Calculated properties

Task: estimate the r²SCAN+rVV10 result for triclinic CuAuO4Se (space group No. 2).
Answer: volume per atom 14 Å^3/atom

Q: What does r2SCAN give for trigonal VTi2Li2N5 (space group No. 164)?
A: The formation energy per atom is -1.3 eV per atom.

Task: estimate the a test of r²SCAN's magnetic order (no splitting calculated) result for AgOF (space group P-1) (remark: not an altermagnet).
Answer: average altermagnetic splitting ⟨ΔE⟩ from HSE06 0.000 eV

Q: What does r²SCAN+U give for monoclinic RuCo4BaO7 (space group No. 9)?
A: The calculated density is 6.03 g cm⁻³.

Q: What does r²SCAN+U+rVV10 give for monoclinic CrMn2SbS6 (space group No. 15) (remark: the magnetic order is undecided)?
A: The net spin moment is 0.3 μ_B/atom.

Task: estimate the r²SCAN+rVV10 result for InAlSnO5 (space group Pnnm).
Answer: volume per atom 14 Å^3/atom

Q: What does r²SCAN+U give for pseudobrookite ferric titanate?
A: The calculated density is 4.34 g cm⁻³ and the energy relative to the most stable decomposition products is 28 meV atom⁻¹.
In experiments on it, the density is 4.39 g/cm³ (pseudobrookite, mineral specific gravity).

Q: What does r2SCAN give for the (111) surface of Fe7Al (space group C2/m)?
A: The surface energy per unit area is 2.5 J m⁻².